{"formula": "amorphous Y₀.₃₉Hf₀.₃₁Al₀.₃Ox", "xc": "r²SCAN", "remark": "a learned potential made the glass", "static relative permittivity εr": 16.6}
{"formula": "amorphous Si₀.₉₁Al₀.₀₉Ox", "xc": "r²SCAN", "remark": "a learned potential made the glass", "static relative permittivity εr": 3.97}
{"formula": "amorphous Si79Mg21 oxynitride with 64% N", "xc": "r²SCAN", "remark": "a learned potential made the glass", "static relative permittivity εr": 8.22}
{"formula": "amorphous Se₀.₅₁Ge₀.₂₇Sb₀.₂₂", "xc": "r²SCAN", "remark": "a learned potential made the glass", "static relative permittivity εr": 22.1}
{"formula": "amorphous Al41La31Hf28 oxide", "xc": "r²SCAN", "remark": "a learned potential made the glass", "static relative permittivity εr": 16.2}
{"formula": "amorphous Si₀.₃₇Se₀.₃As₀.₂₈Sb₀.₀₅", "xc": "r²SCAN", "remark": "a learned potential made the glass", "static relative permittivity εr": 10.9}
{"formula": "amorphous HfSiZrOx (Hf:Si:Zr = 51:40:9)", "xc": "r²SCAN", "remark": "a learned potential made the glass", "static relative permittivity εr": 11.9}
{"formula": "amorphous Si62Ba38 oxynitride with 36% N", "xc": "r²SCAN", "remark": "a learned potential made the glass", "static relative permittivity εr": 11.7}